Computed values

| Compound | Space group | experiment | Functional | Result |
|---|---|---|---|---|
| Sr2Pd | Fm-3m | - | r2SCAN | volume per atom 34.5 Å^3/atom |
| cubic Cu3Sb4Sc3 | I-43d, cubic | - | r2SCAN | total magnetic moment per atom 0.00 Bohr magnetons per atom |
| orthorhombic CoCrLi2O4 | Imma, orthorhombic | - | r2SCANh | largest local moment 2.40 μB; magnetization 0.00 T; energy of the lowest non-ferromagnetic order relative to the ferromagnetic state -24 meV per magnetic atom |
| calcite BLuO3 | R-3c, rhombohedral | - | PBEsol, Reuss's bound at 300 K | BR (300 K, PBEsol) 146 GPa |
| half-Heusler LiMgSb | F-43m | - | r2SCAN+rVV10 | incompressibility 39 GPa |
| orthorhombic Ca3Fe2O5 | Imm2, orthorhombic | - | r2SCAN+U | E_form -2.52 eV/atom |
| Pb2BiTe4 | R-3m | - | r2SCAN+rVV10 | total magnetic moment per atom 0.00 Bohr magnetons per atom |
| Ba2BiInTe5 | Cmc21 | - | r2SCAN+rVV10 | total magnetic moment per atom 0.00 Bohr magnetons per atom |
| rhombohedral FeKS2 | R-3c, rhombohedral | - | r2SCAN | E_form -0.95 eV/atom |
| CsPaSe3 | Pm-3m | - | r2SCAN+rVV10 | calculated direct band gap 1.07 eV |
| orthorhombic Lu3O7Sb | Cmcm, orthorhombic | - | r2SCANh | calculated band gap 4.52 eV |
| triclinic Br12Hg5Te2 | P1, triclinic | - | r2SCAN+rVV10 | mass per unit volume 5.86 g/cc; formation energy with respect to competing phases 30 meV/atom |
| rhombohedral BaS2Sr | R-3m, rhombohedral | - | r2SCAN | total magnetic moment per atom 0.00 Bohr magnetons per atom |
| 1T'-TaTe2 | - | - | r2SCAN+rVV10 | total magnetic moment per atom 0.00 Bohr magnetons per atom |
| monoclinic Ni3O6Pb | C2/m, monoclinic | - | r2SCAN+rVV10 | E_form -1.09 eV/atom |
| Rb2Zn3O4 | C2/c | - | HSE06 | calculated band gap 3.08 eV |
| hexagonal CoScSi2 | P63/mmc, hexagonal | - | r2SCAN | total magnetic moment per atom 0.00 Bohr magnetons per atom |
| orthorhombic Ni2OsTa | Pmmn, orthorhombic | - | r2SCAN | incompressibility 274 GPa |
| Y2Hf4O11 | P-1 | - | PBE | E_form -3.47 eV/atom |
| cubic Cs2F6NaSb | Fm-3m, cubic | - | r2SCAN+rVV10 | shear modulus 22 GPa; E-modulus 55 GPa |
| orthorhombic AuRbS2Zn | Cmme, orthorhombic | - | r2SCAN+rVV10 | E_form -0.89 eV/atom |
| tetragonal CsF4Ti | P4/mmm, tetragonal | - | PBEsol | E_form -3.20 eV/atom |
| monoclinic HfNiS2 | P21/m, monoclinic | - | r2SCAN | total magnetic moment per atom 0.00 Bohr magnetons per atom |
| monoclinic FeH2O2 | P21, monoclinic | FeH2O2 (hexagonal, P-3m1): density 3.4 g/cm³ (298 K) | r2SCAN+U+rVV10 | mass per unit volume 3.74 g/cc; formation energy with respect to competing phases 19 meV/atom |